DFT results

r²SCAN gives FeCo$_{2}$SiGe (Pmma) a density of states within about 0.4 eV of the Fermi level of 0.620 states/eV per atom, a spin polarisation near the Fermi level of -27.01 % and a largest spin moment on one atom of 2.577 μB.

rSCAN predicts that Fe$_{\mathrm{Sc}}$ in scandium carbide (Sc$_{2}$C) (P$\bar{3}$m1) (1/18 substitution) (remark: doubtful: the cells may be in different spin or electronic states, so their differences needn't come from the stated change) has a density of states within about 0.4 eV of the Fermi level of 0.563 states/eV per atom.

SevenNet-0 (machine-learned potential) gives a neutral Pt vacancy (next to 1 As and 7 Pt) in Ba2Pt8As (Cm) (33-atom cell, from the pure elements) a formation energy of 1.3 eV.

GGA-PBEsol predicts that Rb$_{2}$MgCl$_{2}$Br$_{2}$ (I4/mmm) has a hole mass (harmonic mean over directions) of 1.809 m_e, a shear modulus (Hill average) of 9.79 GPa, a Young's modulus (Hill average) of 25.43 GPa, an elastic constant C11 of 42.80 GPa and an elastic constant C12 of 13.33 GPa.

r²SCAN predicts that neutral Al$_{\mathrm{Cu}}$ in TiCuAl intermetallic (P$\bar{6}$m2) (simulation box of 36 atoms) has a mean outward shift of the defect site's first shell of neighbours of 0.089 Å and a largest shift of a host atom of 0.089 Å.

r²SCAN gives barium palladium gallium arsenide (Ba$_{2}$Pd$_{6}$GaAs) (R$\bar{3}$m) a lattice constant a of 6.667 Å, a lattice constant c of 17.08 Å, a density of 8.015 g/cm³, a mean distance to the nearest neighbour of 2.621 Å and a shortest distance between two atoms of 2.445 Å.

GGA-PBEsol gives neutral S$_{\mathrm{i}}$ in Y$_{6}$As$_{5}$S (C2/m) (36-atom cell, μ$_{i}$ = μ$_{i}$(pure element)) a formation energy of 1.7 eV.

DD-RSH-CAM gives magnesium gallium aluminum oxide (MgGaAlO$_{4}$) (Imma) a calculated band gap of 7.6 eV.